When Mn2CoGa (space group P4/mmm, No. 123) is calculated with r²SCAN, the V/N is 13.0 Å3/atom.
We ran r2SCAN+rVV10 on MgSn3As2Br2 (space group P-3m1, No. 164) and found that its V/N is 26.2 Å3/atom.
We ran r2SCAN+rVV10 on Nb2SiO7 (space group F222, No. 22) and found that its V/N is 14.3 Å3/atom.
When Au2SbI (space group C2/m, No. 12) is calculated with r2SCAN+rVV10, the V/N is 29.6 Å3/atom.
When IrTaO5 (space group Pnma) is calculated with r2SCAN+rVV10, the V/N is 10.1 Å3/atom.
We ran r²SCAN on InGe (space group P-1, No. 2) and found that its V/N is 25.5 Å3/atom.
We ran r2SCAN+U on Ni2Rh2O5 (space group R-3m) and found that its V/N is 10.3 Å3/atom.
When CsSc3In3(NO2)F20 (space group P-1, No. 2) is calculated with r²SCAN, the V/N is 15.7 Å3/atom.
When GaAl2BN4 (space group P21, No. 4) is calculated with r²SCAN, the V/N is 10.0 Å3/atom.
When CaNi5H7 (space group P63mc, No. 186) is calculated with r²SCAN, the V/N is 8.0 Å3/atom.
When MgRu3Sb3 (space group P-6m2) is calculated with r2SCAN+rVV10, the V/N is 18.3 Å3/atom.
We ran r²SCAN on PdAl2O4 (space group P21/c) and found that its V/N is 10.3 Å3/atom.
We ran r2SCAN+U on FePtInO5 (space group Cm) and found that its V/N is 11.2 Å3/atom.
When La3Al7 (space group Cmcm, No. 63) is calculated with r²SCAN, the V/N is 24.4 Å3/atom.
We ran r²SCAN on La2CuMnPO2Te (space group P4/nmm, No. 129) and found that its V/N is 19.4 Å3/atom.
When SiO2(NO2)(NO3) (space group R-3m) is calculated with r2SCAN+rVV10, the V/N is 12.2 Å3/atom.
We ran r²SCAN on BaNi2Al (space group P21/m, No. 11) and found that its V/N is 23.3 Å3/atom.
We ran r2SCAN+rVV10 on GaCrGeS5 (space group P1, No. 1) and found that its V/N is 20.7 Å3/atom.
We ran r²SCAN on Hf3WN6 (space group R3, No. 146) and found that its V/N is 12.3 Å3/atom.
We ran r²SCAN on Sc2HfSi (space group P42/n, No. 86) and found that its V/N is 20.7 Å3/atom.
When Sc3AsO6 (space group P-1, No. 2) is calculated with r2SCAN+rVV10, the V/N is 13.5 Å3/atom.
When InGaV2O6 (space group Pna21, No. 33) is calculated with r2SCAN+U, the V/N is 11.3 Å3/atom.
When HfNbFe3Al (space group R3m) is calculated with GGA-PBEsol, the V/N is 13.7 Å3/atom.
We ran r²SCAN on Gd3O4 (space group P-31m) and found that its V/N is 15.6 Å3/atom.